Calculated properties

formula	symmetry	functional	remark	net magnetic moment [μB per atom]
kingstonite (Rh3S4)	C2/m	r2SCAN meta-GGA	-	0.0
trigonal CaHf2N3	P-3m1	r2SCAN meta-GGA	-	0.0
rhombohedral LaAl3Ge3	R-3	r2SCAN meta-GGA	-	0.0
cooperite (platinum(II) sulfide)	-	r2SCANh	-	0.0
TlSe-type In0.5Ga0.5Te	I4/mcm	r2SCAN+rVV10	-	0.0
trigonal CaMg6Zn2	P-31m	r2SCAN meta-GGA	-	0.0
tetragonal MnFeAl4	P4/mmm	r2SCAN meta-GGA	-	0.0
CaCo3(P2O7)2	P21/c	r2SCAN+U	-	0.0
La3YO6	R-3	r2SCAN meta-GGA	-	0.0
Au9Zn4	I4/m	r2SCAN meta-GGA	-	0.0
Zr3Nb6C8	P-31m	r2SCAN meta-GGA	-	0.0
tetragonal CrZn15Ge16P32	I-4	r2SCAN meta-GGA	the magnetic order is undecided	0.1